* Ni8Al (space group I4/mmm), N_i⁰ defect, 27-atom cell: r²SCAN maximum host-atom displacement 0.154 Å
* MnZnF4 (space group Pnc2), Mn_i⁰ defect, 24-atom cell: HSE06 (remark: not the ground state) maximum host-atom displacement 1.454 Å
* Ga5AlAs2Sb4 (space group Pm), Sb_i⁰ defect, 24-atom cell: r²SCAN maximum host-atom displacement 2.136 Å
* Zr2Pt3S5Se5 (space group P3m1), Se_i⁰ defect, 45-atom cell: r2SCAN+D3(BJ) maximum host-atom displacement 1.181 Å
* Nb2RuPd5 (space group Pbam), neutral O interstitial, 32-atom cell: r²SCAN maximum host-atom displacement 0.326 Å
* RbAuS2O8 (space group P-1), neutral Cu interstitial, 36-atom cell: HSE06 maximum host-atom displacement 0.968 Å
* LaTi2AlO6 (space group Pmc21), neutral O vacancy (site 1 of 4), 40-atom cell: r²SCAN maximum host-atom displacement 0.462 Å
* RaGa2SiSe6 (space group P1), Se_i⁰ defect, 30-atom cell: HSE06 maximum host-atom displacement 0.878 Å
* double perovskite Ca2CoTeO6, V_O⁰ defect (site 1 of 3), 40-atom cell: HSE06 maximum host-atom displacement 0.180 Å
* AgCu2SbS4 (space group I-42m), Cu_i⁰ defect, 32-atom cell: r²SCAN maximum host-atom displacement 0.297 Å
* BaLaAgS3 (space group P21/m), V_S⁰ defect (6-fold site), 24-atom cell: r²SCAN maximum host-atom displacement 0.863 Å
* RbScTe2 (space group R3m), Rb_i⁰ defect, 28-atom cell: r²SCAN maximum host-atom displacement 0.577 Å